DFT results

| Compound | Space group | Case | Method | Result |
|---|---|---|---|---|
| wurtzite beryllium telluride(11$\bar{2}$0) | - | BeTe termination above BeTe, from the bulk band edges | DFT-r2SCAN | EA 2.70 eV |
| ordered Ga$_{0.75}$Al$_{0.25}$N | Cm, monoclinic | neutral N vacancy defect (VN), site 2a at 0.44 0 0.77, N-rich | DFT-r2SCAN | formation energy E$_f$ 4.20 eV |